DFT results

Calculations on GaAl2As3 (P3m1, No. 156) with PBEsol yield a conduction-band effective mass of 0.08 m₀. With PBE, we obtain for In2GaAlO6 (Cm) (+3% biaxial strain in the (001) plane, other dimensions held) a conduction-band effective mass of 0.20 m₀. Calculations on Sn3GeSi2N8 (Pm, No. 6) (at 6 gigapascals) with LDA yield a conduction-band effective mass of 0.31 m₀. With PBE+D3, we obtain for GeSi3O8 (C2/m, No. 12) a conduction-band effective mass of 0.45 m₀. Calculations on MgPb2S2Se (P3m1) with LDA yield a conduction-band effective mass of 0.49 m₀. Calculations on α-SnSe (Pnma) (+1.5% uniaxial strain along [100], other dimensions held) with optB88-vdW (remark: doubtful: the k-points may have missed a band edge, or a crossing of bands) yield a conduction-band effective mass of 0.23 m₀. Calculations on HfSi3O8 (C2, No. 5) with PBE yield a conduction-band effective mass of 0.60 m₀. With PBE, we obtain for ScGaAl2N4 (P3m1, No. 156) (-1.5% equibiaxial strain in (0001)) a conduction-band effective mass of 1.03 m₀. Calculations on Ge3Si5 (Cm) with GFN1-xTB (tight binding) (remark: doubtful: the gap is so narrow that the bands may be inverted) yield a conduction-band effective mass of 0.26 m₀. With GFN1-xTB (tight binding), we obtain for Ge7Si5 (Cm, No. 8) (remark: doubtful) a conduction-band effective mass of 0.34 m₀. Calculations on CdZnSc4O8 (F-43m) (+3% shear strain between [110] and [001]) with PBEsol yield a conduction-band effective mass of 0.38 m₀. Calculations on CsRbPb2I6 (P4/mmm) with PBEsol yield a conduction-band effective mass of 0.15 m₀.